compound	space group	case	functional	remark	result
clean (0001) facet of Ru	-	reaction [C4H9S]* + HfI4 → I* + [C4H9S]HfI3 at a full inhibitor layer of butanethiol (bound by BuSH → C4H9S* + ½ H2; 5.7 per nm²), A = 1.57 nm², P = 10 Pa	transition-state theory on optB88-vdW//r²SCAN+rVV10	not checked against measurements; a higher saddle may lie on the way; an inhibitor lifts off the surface, over an unknown barrier; from a constrained structure, not a true saddle; includes a rearrangement of the surface; the separated products may be too high; the top may be a constrained point on the way into the layer; with estimated vibrations	log₁₀ of the net reaction rate per surface site (s⁻¹) at 150 °C, side reactions ignored -27.9; log₁₀ of the net reaction rate per surface site (s⁻¹) at 250 °C, side reactions ignored -22.9; log₁₀ of the net reaction rate per surface site (s⁻¹) at 350 °C, side reactions ignored -19.5
wurtzite AlN	P63mc	Sb on Al's site, charge +2	r²SCAN	-	Sb self-force constant along the softest principal axis 31.4 eV/Å²; intermediate principal on-site spring constant k_mid of antimony 36.2 eV/Å²; Sb self-force constant along the stiffest principal axis 36.2 eV/Å²